| compound | symmetry | system | functional | calculated band gap [eV] |
|---|---|---|---|---|
| Hf2Sn | I4/mmm | (001) surface, 4.8 Å film | rev-vdW-DF2 | 0.00 |
| Ti4SnN2O (11-20) surface | P-6m2 | slab thickness = 7.6 Å | GGA-PBEsol | 0.00 |
| ordered Mg0.6Hg0.4Se0.1S0.1Te0.8 | Pm | - | GGA-PBEsol | 0.36 |
| GdCuO2 | - | (11-20) surface slab, ~7 Å thick, indexed on the ordered crystal's axes, outermost Gd replaced by Co | HISS | 2.58 |
| Fe5Co3PtNi | P4mm | (110) surface, 5.8 Å film | GGA-PBEsol | 0.00 |
| SrAuP (0 0 1) surface | P213 | slab thickness = 13.1 Å | HSE06 | 0.55 |
| Sn4Se3S2 | Cm | - | HSE06 | 0.00 |
| Sr2HfPbO6 | P21/c | - | r²SCAN | 2.88 |